r2SCAN run on Ni₃Ag₂In [C2], at 10 GPa finished: volume = 13.4 A^3/atom
r2SCAN run on Ni₂Cu₇ [Immm] finished: unit-cell parameter a = 2.504 angstrom, lattice parameter b = 3.552 angstrom, cell parameter along the c axis = 22.60 angstrom, density ρ = 9.288 g/cm^3, mean nearest-neighbour distance = 2.475 angstrom
r2SCAN run on Na₂IrF₆ [P3̄1m], -0.5% biaxial strain in the (0001) plane finished: net spin moment = 0.11 Bohr magnetons per atom
HSE06+D3 run on FeN₃O₃Br [P6₃mc] finished: unit-cell parameter a = 7.370 angstrom, cell parameter along the c axis = 6.253 angstrom, density ρ = 2.549 g/cm^3, mean nearest-neighbour distance = 1.365 angstrom
HSE06+D3(BJ) run on ordered TaW₀.₅Mo₀.₅Se₄ [P6̄m2], -0.8% uniaxial strain along [11-20] finished: electronic density of states near the Fermi level (within about 0.4 eV) = 0.265 states/eV per atom
PBEsol run on BaCuMnS₃ [P2₁/m] finished: heat of formation = -1.01 eV atom⁻¹
r2SCAN+D3(BJ) run on C₄H₇BrINS₂ [Cc] (remark: doubtful) finished: electron effective mass m* = 5.50 mₑ
LDA (VWN) run on V₃S₂Se₄ [P3m1] finished: net spin moment = 0.20 Bohr magnetons per atom
SevenNet-l3i5 (machine-learned potential) run on Cu6AlSn [P-6m2], on the lattice of Cu6InSn finished: Voigt–Reuss–Hill shear modulus = 22.56 GPa, Hill-averaged Young's modulus = 62.12 GPa, single-crystal elastic constant C11 = 105.3 GPa, single-crystal elastic constant C12 = 67.89 GPa, single-crystal elastic constant C13 = 71.48 GPa, single-crystal elastic constant C33 = 129.3 GPa
v2-sregTM run on CuBS₂ [P2₁], +0.75% uniaxial strain along [001] (remark: doubtful) finished: m_h* (harmonic average over directions) = 1.700 mₑ
SevenNet-0+D3(BJ) (machine-learned potential) run on SrRhO₆Br [P312] finished: volume = 14.1 A^3/atom
r2SCAN run on Zr₃W₃C₅ [Cm], +1% biaxial strain in the (001) plane finished: volume = 12.7 A^3/atom